{"compound": "α-molybdenum digermanide", "system": "r2SCAN-optimized geometry with lattice parameters b < a < c", "method": "HSE06 + Boltzmann transport with a constant mean free path", "remark": "the same calculation in r2SCAN missed its lab check; its Fermi surface is small, so slight doping could change this greatly; a component's sign depends on the scattering that is assumed", "ordinary Hall coefficient R0 at 295 K in a weak field parallel to a (negative for electron-like carriers) [×10⁻¹⁰ m³/C]": 77.9, "ordinary RH at 295 K (H ∥ b, low-field limit, negative if electron-like) [×10⁻¹⁰ m³/C]": -68.6, "RH (ordinary, B → 0, B ∥ c, T = 295 K, negative if electron-like) [×10⁻¹⁰ m³/C]": -44.2, "ordinary Hall coefficient R0 in the weak-field limit at 295 K, averaged over directions (negative for electron-like carriers) [×10⁻¹⁰ m³/C]": -11.7}
{"compound": "intralayer H interstitial in free-standing monolayer 2H-WSe₂", "method": "HSE06", "remark": "such sites, shapes and spins missed their lab check", "total spin moment, charge state +1 [Bohr magnetons]": 0.0, "minimum H–W distance for defect charge +1 [Å]": 1.92, "Bader charge of the H atom in charge state +1 [e]": -0.39, "total spin moment, charge state 0 [Bohr magnetons]": 1, "minimum H–W distance for defect charge 0 [Å]": 1.85, "Bader charge of the H atom in charge state 0 [e]": -0.33}
{"compound": "gas-phase dissociative electron attachment e⁻ + CH2=CF → CF⁻ + CH2", "system": "parent molecule: 1-fluorovinyl radical", "method": "CCSD(T)//ωB97X-D3(BJ)", "remark": "not checked against measurements", "0 K thermochemical threshold energy [eV]": 4.87}
{"compound": "fcc-Ir(111) + 1 O adatom/cell", "system": "surface cell area 102 Å²", "method": "LAK + Boltzmann transport", "remark": "the same calculation in r2SCAN missed its lab check", "surface diffuseness 1 − p (0 = fully specular)": 0.700, "Δρ·d per surface, thick-film limit [μΩ cm nm]": 4.14, "diffuse scattering cross section per defect [Å²]": 22.7, "added resistivity × thickness versus the clean surface, scaled to one defect per nm² [μΩ cm nm]": 1.34}